compound	symmetry	system	theory	remark	K_0 [GPa]
CdMgTeSe	P4/mmm, no. 123	1/1 superlattice	PET-OMAD-S (machine-learned potential)	-	60
Pb2CdCa4	R-3m, no. 166	-	MACE-MPA-0 (machine-learned potential)	-	28
InAlPt	P4/mmm, no. 123	2/2 superlattice	HSE06	-	121
MgSrPH	P-6m2, no. 187	-	PBEsol	-	55
Ti6TaNb	P21/m	2 + 2 superlattice	PET-OMAD-S (machine-learned potential)	doubtful: it relaxed to a cell whose proportions differ from the given one's by over 8%	124
NbSeSH	P3m1, no. 156	3/3 superlattice	r2SCAN+D3(BJ)	-	57
SnPt5	Cmmm, no. 65	-	PET-OMat-S (machine-learned potential)	-	207
dizirconium silicide	P4/nmm, no. 129	-	r2SCAN	-	122
AgGaSeS	Pmm2	1 + 1 superlattice	optPBE-vdW	-	54
Cd2RbCsSb2	P4mm, no. 99	-	PET-OMAD-S (machine-learned potential)	-	19
SnZn3Co2MgSi	P3m1, no. 156	1/1 superlattice	MACE-MPA-0 (machine-learned potential)	-	118
SnZnHf4	P4/nmm, no. 129	2/2 superlattice	MACE-MPA-0 (machine-learned potential)	-	88